{"formula": "Z phase (NbCrN)", "case": "B_i^×, 24-atom supercell, referenced to the pure elements", "xc": "HSE06", "remark": "doubtful: it includes the strain energy of another functional's geometry", "formation energy [eV]": 1.60}
{"formula": "tetragonal Y2Pt2Sn", "sg": "P4/mbm, tetragonal", "xc": "MACE-MPA-0 (machine-learned potential)", "shear modulus (Hill average) [GPa]": 36.72, "Young's modulus (Hill average) [GPa]": 97.79, "elastic constant C11 [GPa]": 134.2, "elastic constant C12 [GPa]": 85.13, "elastic constant C13 [GPa]": 77.70, "elastic constant C33 [GPa]": 123.2}
{"formula": "Sn2Ge3SiN8", "sg": "Imm2", "case": "C substituting for Ge (4-fold site), 1 in 6", "xc": "BEEF-vdW", "calculated gap between filled and empty levels [eV]": 0.000}
{"formula": "tetragonal AuCu4", "sg": "I4/m, tetragonal", "xc": "HISS", "calculated band gap [eV]": 0.00}
{"formula": "tetragonal manganese(II) dicyanamide", "sg": "P42/mnm, tetragonal", "case": "P_N (next to 1 C), substituted fraction x = 1/24", "xc": "HSE06", "remark": "not the ground state", "lattice constant a [Å]": 7.176, "lattice constant c [Å]": 7.500, "mean distance from the doped site to its nearest neighbour [Å]": 1.559, "change in volume per atom [%]": 1.194}
{"formula": "tetragonal BaCaGa", "sg": "P4/nmm, tetragonal", "xc": "vdW-DF3-opt2", "density of states within about 0.2 eV of the Fermi level [states/eV per atom]": 1.709}
{"formula": "trigonal ZrTiNb2N4(11-20) slab", "sg": "P3m1, trigonal", "case": "6.0 Å thick film", "xc": "HSE06", "calculated band gap [eV]": 0.00}
{"formula": "monoclinic InGa3Sb4", "sg": "Pm, monoclinic", "case": "V_Sb^× (site 1 of 4), supercell size: 32 atoms", "xc": "PBEsol", "remark": "doubtful", "net spin moment of the cell [μB]": 0.499, "largest spin moment on one atom [μB]": 0.066}
{"formula": "tetragonal La4Ni8AgAuSb6", "sg": "I-42m, tetragonal", "xc": "MACE-MPA-0 (machine-learned potential)", "highest zone-centre vibration of the computed cell [cm⁻¹]": 214.7, "energy of mixing from La2Ni4AuSb3 and La2Ni4AgSb3 in the P-4m2 structure [meV/atom]": 0.028}
{"formula": "Zn2Ti3O8", "sg": "C2/m", "case": "neutral Li interstitial, 26-atom cell", "xc": "r²SCAN", "largest shift of a host atom [Å]": 0.286}
{"formula": "infinite-layer CaCuO2", "case": "Cl_O, substituted fraction x = 1/16", "xc": "r²SCAN", "substitution energy [eV]": 2.09}
{"formula": "TaRu2Pt", "sg": "P4/mmm", "case": "neutral Pt vacancy, 32-atom cell, from the pure elements", "xc": "PET-OMat-S (machine-learned potential)", "formation energy [eV]": 3.73}
{"formula": "tetragonal FePd5Sb", "sg": "P4/mmm, tetragonal", "xc": "PBEsol+DMFT", "largest lasting moment of a d shell in the paramagnet [μB]": 3.056, "largest instantaneous moment of a d shell [μB]": 3.148}
{"formula": "AlGeTe3", "case": "V_Ge^× in a sheet, 40-atom supercell, referenced to the pure elements", "xc": "mBEEF", "remark": "doubtful: it includes the strain energy of another functional's geometry", "formation energy [eV]": 2.41}
{"formula": "cubic RbBaHgBi", "sg": "F-43m, cubic", "case": "Ba_Rb^×, 32-atom supercell, referenced to the pure elements", "xc": "r2SCAN+D4", "remark": "doubtful: it includes the strain energy of another functional's geometry", "formation energy [eV]": -0.77}
{"formula": "tetragonal CaNiSb2(100) slab", "sg": "P4/nmm, tetragonal", "case": "4.3 Å thick film", "xc": "PBEsol", "work function [eV]": 4.24}
{"formula": "TaSe2", "sg": "P-6m2", "xc": "BEEF-vdW", "density of states within about 0.4 eV of the Fermi level [states/eV per atom]": 0.661}
{"formula": "monoclinic Sr2Hg4In2BiSb", "sg": "Cm, monoclinic", "xc": "HSE06", "calculated band gap [eV]": 0.00}
{"formula": "Sc2TiO5", "sg": "Cmc21", "case": "Hf substituting for Sc (site 1 of 2), 1 in 12", "xc": "SOGGA", "net spin moment of the cell [μB]": 1.002, "largest spin moment on one atom [μB]": 0.445}
{"formula": "orthorhombic Sc5Co2Te", "sg": "Fmmm, orthorhombic", "case": "Te_Co^×, 32-atom supercell, referenced to the pure elements", "xc": "HSE06", "remark": "doubtful: it includes the strain energy of another functional's geometry", "formation energy [eV]": -1.95}
{"formula": "tetragonal YZrN2", "sg": "P4/mmm, tetragonal", "xc": "TPSS", "density of states within about 0.4 eV of the Fermi level [states/eV per atom]": 0.237}
{"formula": "orthorhombic Ba2VN3", "sg": "Cmcm, orthorhombic", "case": "S_N (6-fold site), substituted fraction x = 1/18", "xc": "PBEsol", "substitution energy [eV]": 0.65}
{"formula": "tetragonal YScSn", "sg": "P4/nmm, tetragonal", "xc": "BLYP", "density of states within about 0.4 eV of the Fermi level [states/eV per atom]": 1.110}
{"formula": "Mg3Y4Ru2", "sg": "P2/m", "case": "(110) surface, 6.8 Å film", "xc": "r²SCAN", "surface energy [J/m²]": 1.14}